{"compound": "monolayer GeS on Pt(111)", "method": "r2SCAN+rVV10 with HSE06 band edges", "remark": "the sheet didn't stay whole; this method failed a lab check: a barrier's change between two contacts, against spectra", "electron barrier [eV]": 1.185, "hole barrier [eV]": 1.214}
{"compound": "Ba(110) on ZrO2(001) (tetragonal zirconia structure)", "method": "r2SCAN+rVV10 with HSE06 band edges", "electron barrier [eV]": 0.65}
{"compound": "VIr on F-terminated diamond(110)", "method": "r2SCAN with HSE06 band edges", "remark": "this method failed its lab check", "electron barrier [eV]": 0.91, "hole barrier [eV]": 4.39}
{"compound": "Au5Sn on ZnO(000-1)", "method": "r2SCAN with HSE06 band edges", "remark": "this method failed its lab check", "electron barrier [eV]": 0.14, "hole barrier [eV]": 2.36}
{"compound": "magnesium(0001) on a calcium fluoride (110) substrate", "method": "r2SCAN+rVV10 with HSE06 band edges", "electron barrier [eV]": 2.78}
{"compound": "ML molybdenum disulfide covered by Si0.6Ga0.4O1.8", "method": "r2SCAN with hybrid band edges", "remark": "a learned potential made the glass; this method failed its lab check", "electron barrier [eV]": 1.469, "hole barrier [eV]": 3.758}
{"compound": "lithium–InAlP2(110) interface", "method": "r2SCAN with HSE06 band edges", "remark": "this method failed a lab check: a barrier's change between two contacts on one III–V crystal; this method failed a lab check: a barrier's change between two nitrides or other such compounds on Si or Ge", "electron barrier [eV]": 0.10, "hole barrier [eV]": 2.13}
{"compound": "lead(111) on a zirconium silicate (101) substrate", "method": "r2SCAN+rVV10 with HSE06 band edges", "electron barrier [eV]": 2.66}
{"compound": "iridium oxide (100) [P42/mnm]/zinc sulfide (110) [F-43m] contact", "method": "r2SCAN+rVV10 with HSE06 band edges", "remark": "this method failed a lab check: a barrier's change between two metals on one substrate", "electron barrier [eV]": 1.96, "hole barrier [eV]": 1.44}
{"compound": "La2Ni3–zinc oxide (10-10) interface", "method": "r2SCAN with HSE06 band edges", "remark": "this method failed its lab check", "electron barrier [eV]": -0.36, "hole barrier [eV]": 2.86}
{"compound": "palladium(110) [Fm-3m]/Ga2AsP(100) [P-4m2] [zincblende (110)] contact", "method": "r2SCAN+rVV10 with HSE06 band edges", "remark": "this method failed a lab check: a barrier's change between two metals on one substrate", "electron barrier [eV]": 1.12, "hole barrier [eV]": 0.64}
{"compound": "amorphous BaSiO3 on SiGe", "method": "r2SCAN with hybrid band edges", "remark": "a learned potential made the glass; this method failed its lab check", "electron barrier [eV]": 2.45, "hole barrier [eV]": 3.574}